Computed values

RaAgBr3 (C2/m, No. 12) | r2SCAN+rVV10 shifted to the HSE06 gap | refractive index at 589 nm at 43° to the c axis: 1.90 | refractive index nb at 589 nm: 1.91 | refractive index at 589 nm in a direction 42° from the a axis: 1.95
Cs2Zn3Se4 (Ibam, No. 72) | r2SCAN+rVV10 shifted to the HSE06 gap | refractive index for 589 nm light polarised parallel to the a-axis: 2.39 | refractive index nb at 589 nm: 2.38 | index of refraction along c at a wavelength of 589 nm: 2.31
Cu2HgSiSe2S2 (C2, No. 5) | r2SCAN shifted to the HSE06 gap | refractive index at 589 nm in a direction 38° from the a axis: 3.03 | refractive index nb at 589 nm: 3.17 | refractive index at 589 nm at 11° to the c axis: 3.16
NaAg2TcF8 (P2/m) | r2SCAN+rVV10 shifted to the HSE06 gap | refractive index nb at 589 nm: 0.66 | refractive index at 589 nm at 44° to the c axis: 1.09 | refractive index at 589 nm in a direction 37° from the a axis: 1.67
K2SiSeS2 (C2/m, No. 12) | r2SCAN+rVV10 shifted to the HSE06 gap | refractive index nb at 589 nm: 1.93 | n (λ = 589 nm, E nearly ⊥ bc): 2.03 | refractive index at 589 nm at 3° to the c axis: 2.09
HfNb(PO4)3 (R3c) | r2SCAN shifted to the HSE06 gap | index of refraction at 589 nm for light polarized perpendicular to the c-axis: 1.76 | index of refraction along c at a wavelength of 589 nm: 1.75
Ca3Rh2(SeO3)6 (R-3c, No. 167) | r2SCAN shifted to the HSE06 gap | index of refraction at 589 nm for light polarized perpendicular to the c-axis: 2.05 | index of refraction along c at a wavelength of 589 nm: 1.94
LiPb2YTe4 (P2/m, No. 10) | r2SCAN+rVV10 shifted to the HSE06 gap | refractive index at 589 nm at 51° to the c axis: 4.13 | refractive index nb at 589 nm: 4.15 | refractive index at 589 nm in a direction 32° from the a axis: 4.25
chalcopyrite-type ZnSnP2 | r2SCAN shifted to the HSE06 gap | index of refraction at 589 nm for light polarized perpendicular to the c-axis: 3.67 | index of refraction along c at a wavelength of 589 nm: 3.65
C12H18N2O3S (P-1, No. 2) | r2SCAN+rVV10 shifted to the HSE06 gap | refractive index at 589 nm at 49° to the c axis: 1.57 | refractive index at 589 nm in a direction 37° from the a axis: 1.76 | refractive index n for 589 nm light polarised nearly perpendicular to (010): 1.81
K2Pb(SeO3)2 (R-3m, No. 166) | r2SCAN shifted to the HSE06 gap + SOC | index of refraction at 589 nm for light polarized perpendicular to the c-axis: 1.94 | index of refraction along c at a wavelength of 589 nm: 1.81
K2GeBr4 (Fdd2, No. 43) | r2SCAN+rVV10 shifted to the HSE06 gap | refractive index for 589 nm light polarised parallel to the a-axis: 1.98 | refractive index nb at 589 nm: 1.97 | index of refraction along c at a wavelength of 589 nm: 1.89
Li4GeIrO6 (C2) | r2SCAN shifted to the HSE06 gap | refractive index for 589 nm light polarised parallel to the a-axis: 1.41 | refractive index nb at 589 nm: 2.82 | refractive index at 589 nm normal to the ab plane: 2.14
Cs2ZrI2Br4 (I4/mmm, No. 139) | r2SCAN+rVV10 shifted to the HSE06 gap | index of refraction at 589 nm for light polarized perpendicular to the c-axis: 2.05 | index of refraction along c at a wavelength of 589 nm: 2.15
KNa2AuO2 (Pnnm, No. 58) | r2SCAN shifted to the HSE06 gap | refractive index for 589 nm light polarised parallel to the a-axis: 1.94 | refractive index nb at 589 nm: 1.97 | index of refraction along c at a wavelength of 589 nm: 1.87
Ba2(H2PO3)2(C2O4) (C2/c, No. 15) | r2SCAN+rVV10 shifted to the HSE06 gap | refractive index nb at 589 nm: 1.60 | refractive index at 589 nm at 9° to the c axis: 1.68 | n (λ = 589 nm, E nearly ⊥ bc): 1.71
K2AuH (Cmcm) | r2SCAN+rVV10 shifted to the HSE06 gap | refractive index for 589 nm light polarised parallel to the a-axis: 2.35 | refractive index nb at 589 nm: 2.91 | index of refraction along c at a wavelength of 589 nm: 3.13
Co2P2O7 (P-1, No. 2) | r2SCAN+U shifted to the HSE06 gap | refractive index at 589 nm in a direction 21° from the a axis: 1.73 | refractive index at 589 nm at 25° to the c axis: 1.75 | refractive index for 589 nm light polarised at an angle of 22° to the b-axis: 1.76
Li2SrTiS4 (I-42m, No. 121) | r2SCAN shifted to the HSE06 gap | index of refraction at 589 nm for light polarized perpendicular to the c-axis: 2.41 | index of refraction along c at a wavelength of 589 nm: 2.40
Fe2IrCl8 (Cm) | r2SCAN+U+rVV10 shifted to the HSE06 gap | refractive index at 589 nm in a direction 44° from the a axis: 1.72 | refractive index nb at 589 nm: 1.99 | refractive index at 589 nm at 44° to the c axis: 3.09
K3NaSn2O6 (C2/m, No. 12) | r2SCAN shifted to the HSE06 gap | refractive index at 589 nm normal to the ab plane: 1.79 | refractive index nb at 589 nm: 1.83 | refractive index for 589 nm light polarised parallel to the a-axis: 1.83
MgCoMnO4 (P2/m, No. 10) | r2SCAN+U shifted to the HSE06 gap | refractive index at 589 nm at 33° to the c axis: 2.11 | refractive index at 589 nm in a direction 14° from the a axis: 2.27 | refractive index nb at 589 nm: 2.41
C6H5Ag2BrO5S (P21/c) | r2SCAN+rVV10 shifted to the HSE06 gap | refractive index nb at 589 nm: 1.84 | refractive index at 589 nm in a direction 19° from the a axis: 1.90 | refractive index at 589 nm at 31° to the c axis: 2.07
CaPbGa4O8 (Imm2, No. 44) | r2SCAN shifted to the HSE06 gap | refractive index for 589 nm light polarised parallel to the a-axis: 1.94 | refractive index nb at 589 nm: 1.97 | index of refraction along c at a wavelength of 589 nm: 1.94
In2TiCl5 (Cm) | r2SCAN+U+rVV10 shifted to the HSE06 gap | refractive index at 589 nm in a direction 13° from the a axis: 2.00 | refractive index nb at 589 nm: 2.05 | refractive index at 589 nm at 24° to the c axis: 2.07
α-MoO3·H2O | r2SCAN+rVV10 shifted to the HSE06 gap | refractive index for 589 nm light polarised at an angle of 45° to the b-axis: 1.94 | refractive index at 589 nm in a direction 10° from the a axis: 1.96 | refractive index at 589 nm at 22° to the c axis: 2.17
Ag2HgGeSeS3 (Cm, No. 8) | r2SCAN shifted to the HSE06 gap | refractive index nb at 589 nm: 2.85 | refractive index at 589 nm in a direction 6° from the a axis: 2.96 | refractive index at 589 nm approximately along c*: 3.01
K2CrTe3O12 (C2/m) | r2SCAN shifted to the HSE06 gap | refractive index at 589 nm approximately along c*: 1.88 | refractive index nb at 589 nm: 1.97 | refractive index at 589 nm in a direction 3° from the a axis: 2.13
NaPuW2O8 (I-4, No. 82) | r2SCAN shifted to the HSE06 gap | index of refraction at 589 nm for light polarized perpendicular to the c-axis: 2.05 | index of refraction along c at a wavelength of 589 nm: 2.01
alpha-CoC4N6 | r2SCAN shifted to the HSE06 gap | refractive index for 589 nm light polarised parallel to the a-axis: 1.54 | refractive index nb at 589 nm: 1.59 | index of refraction along c at a wavelength of 589 nm: 2.06
Bi3InSe6 (P21/m, No. 11) | r2SCAN+rVV10 shifted to the HSE06 gap | refractive index at 589 nm in a direction 27° from the a axis: 4.32 | refractive index at 589 nm at 29° to the c axis: 4.36 | refractive index nb at 589 nm: 4.74
CaPt(BO3)2 (R-3, No. 148) | r2SCAN shifted to the HSE06 gap | index of refraction at 589 nm for light polarized perpendicular to the c-axis: 2.13 | index of refraction along c at a wavelength of 589 nm: 1.91